DFT results

rVV10 run on ZrTe2 (space group No. 186) finished: density of states within about 0.2 eV of the Fermi level = 0.341 states/eV per atom, shear modulus (Hill average) = 14.88 GPa, Young's modulus (Hill average) = 38.01 GPa, elastic constant C11 = 64.73 GPa, elastic constant C12 = 16.12 GPa, elastic constant C13 = 14.54 GPa
DFT (PBEsol) run on Mn3PtNi4 (space group I4/mmm) finished: density of states within about 0.2 eV of the Fermi level = 1.174 states/eV per atom, spin polarisation near the Fermi level = 15.71 %, largest spin moment on one atom = 3.172 μB
r²SCAN+SOC run on VSi (space group No. 198) finished: density of states within about 0.2 eV of the Fermi level = 0.448 states/eV per atom
rVV10 run on Cu5AgNi (space group No. 160), +2% biaxial strain parallel to (0001) finished: density of states within about 0.2 eV of the Fermi level = 0.446 states/eV per atom
TM run on Ti (space group No. 166) finished: density of states within about 0.2 eV of the Fermi level = 1.185 states/eV per atom, mean Fermi velocity = 2.765 10⁵ m/s
DFT-LDA run on Ti4B2SnPb (space group No. 10), lattice parameters set to Ti4C2SnPb values finished: density of states within about 0.2 eV of the Fermi level = 0.318 states/eV per atom
DFT-LDA run on Co2Ru2TiHfSc2 (space group No. 99) finished: density of states within about 0.2 eV of the Fermi level = 0.414 states/eV per atom, largest spin moment on one atom = 0.000 μB
DFT (PBEsol) run on ZnRhSi2 (space group P4/nmm), +3% uniaxial strain along [010] finished: density of states within about 0.2 eV of the Fermi level = 0.301 states/eV per atom, energy relative to the unstrained cell = 4.046 meV/atom, uniaxial stress, positive in tension = 2.386 GPa
DFT (r2SCAN) run on Cu2Al3 (space group I4/mmm) finished: density of states within about 0.2 eV of the Fermi level = 0.321 states/eV per atom
mBEEF run on ScRuC2 (space group P4/nmm), on the lattice of ScFeC2 finished: density of states within about 0.2 eV of the Fermi level = 0.391 states/eV per atom
hybrid DFT (HSE06) run on CuBa2H6 (space group No. 139) finished: density of states within about 0.2 eV of the Fermi level = 0.092 states/eV per atom
HSE12s run on ScPd2Ga4 (space group R-3m), -1% uniaxial strain along [11-20] finished: density of states within about 0.2 eV of the Fermi level = 0.292 states/eV per atom, energy relative to the unstrained cell = 0.533 meV/atom, uniaxial stress, positive in tension = -1.059 GPa
TM run on LaAuGe (space group P63/mmc) finished: density of states within about 0.2 eV of the Fermi level = 0.564 states/eV per atom
optPBE-vdW run on Pt3Rh2Fe (space group No. 156) finished: density of states within about 0.2 eV of the Fermi level = 1.415 states/eV per atom, spin polarisation near the Fermi level = 3.20 %, largest spin moment on one atom = 2.707 μB
r²SCAN+SOC run on TiTaFeCo (space group F-43m) finished: density of states within about 0.2 eV of the Fermi level = 0.617 states/eV per atom, largest spin moment on one atom = 1.346 μB, largest orbital moment on one atom, in size = 0.055 μB
DFT-LDA run on Ni2CoTi (space group No. 123) finished: density of states within about 0.2 eV of the Fermi level = 1.109 states/eV per atom, mean Fermi velocity = 1.844 10⁵ m/s, spin polarisation near the Fermi level = -7.84 %, largest spin moment on one atom = 0.108 μB
optB88-vdW run on Cd2PtSn (space group Cmc21), -0.5% uniaxial strain along [001] finished: density of states within about 0.2 eV of the Fermi level = 0.355 states/eV per atom
HSE12s run on Li4Au4Ge (space group No. 139) finished: density of states within about 0.2 eV of the Fermi level = 0.282 states/eV per atom
TPSS run on Pd2CoZr3Ge3 (space group No. 38) finished: density of states within about 0.2 eV of the Fermi level = 0.703 states/eV per atom
PBEsol+SOC run on Ag2Co4TaTi (space group No. 115) finished: density of states within about 0.2 eV of the Fermi level = 0.624 states/eV per atom, largest spin moment on one atom = 0.326 μB, largest orbital moment on one atom, in size = 0.024 μB
DFT (r2SCAN) run on PbCuCe (space group No. 194) (remark: doubtful: it relaxed to a cell whose proportions differ from the given one's by over 8%) finished: density of states within about 0.2 eV of the Fermi level = 0.246 states/eV per atom, spin polarisation near the Fermi level = 53.92 %, largest spin moment on one atom = 1.036 μB
hybrid DFT (HSE06) run on ZnAuLa2Si2 (space group No. 187) finished: density of states within about 0.2 eV of the Fermi level = 0.607 states/eV per atom
DFT (r2SCAN) run on Al2Au2Ba (space group No. 129), 2 GPa finished: density of states within about 0.2 eV of the Fermi level = 0.563 states/eV per atom
DFT (PBEsol) run on Ni5RhWTa (space group No. 38) finished: density of states within about 0.2 eV of the Fermi level = 0.686 states/eV per atom
DFT (PBEsol) run on FeRu2Hf3 (space group No. 123), 12 GPa finished: density of states within about 0.2 eV of the Fermi level = 0.308 states/eV per atom, spin polarisation near the Fermi level = 21.25 %, largest spin moment on one atom = 0.289 μB
DFT (PBEsol) run on Al2Sc6O (space group No. 225) finished: density of states within about 0.2 eV of the Fermi level = 0.950 states/eV per atom, shear modulus (Hill average) = 52.85 GPa, Young's modulus (Hill average) = 131.2 GPa, elastic constant C11 = 135.7 GPa, elastic constant C12 = 58.83 GPa, elastic constant C44 = 65.42 GPa
AM05 run on Ni2AuZn (space group I4/mmm), -2.25% biaxial strain in the (001) plane (remark: doubtful: the average over energy may be far from the value at the Fermi level itself, and can even change the other way) finished: density of states within about 0.2 eV of the Fermi level = 0.915 states/eV per atom
DFT (r2SCAN) run on RuCaBa2Se6 (space group No. 87) finished: density of states within about 0.2 eV of the Fermi level = 0.352 states/eV per atom, largest spin moment on one atom = 0.000 μB
HSEsol+SOC run on Mo2Ta3Nb4 (space group No. 164), 6 GPa (remark: doubtful) finished: density of states within about 0.2 eV of the Fermi level = 0.798 states/eV per atom
WC run on Cu2YMg (space group No. 194) finished: density of states within about 0.2 eV of the Fermi level = 0.742 states/eV per atom
HISS run on Ru2CoPt4Ti (space group P4/mmm) (remark: not the ground state) finished: density of states within about 0.2 eV of the Fermi level = 0.247 states/eV per atom, spin polarisation near the Fermi level = -8.74 %, largest spin moment on one atom = 2.659 μB
TPSS run on PtCu6Pb (space group P-6m2) (remark: doubtful: the k-mesh, or the interpolation on it, may be too coarse) finished: density of states within about 0.2 eV of the Fermi level = 0.251 states/eV per atom